DFT results

A vacant O site in monoclinic ZrO₂ (P2₁/c) (charge +1, spin 1/2, on the O site with 3 Zr at a mean 2.09 Å, about C1 symmetry, nucleus: Zr with 6 O at 2.04 to 2.26 Å, with the most spin) was studied in HSE06 (remark: hardly checked against measurements for such a metal; much of the isotropic part may be the PAW potential's error; the isotropic part is numerically unsure by about 3 MHz; the orbital term is left out, and may be large; the isotropic part lacks core polarization), where its principal ⁹¹Zr hyperfine value (smallest in size) equals -57.0 MHz, its principal ⁹¹Zr hyperfine value (middle in size) equals -64.5 MHz and its principal ⁹¹Zr hyperfine value (largest in size) equals -101 MHz.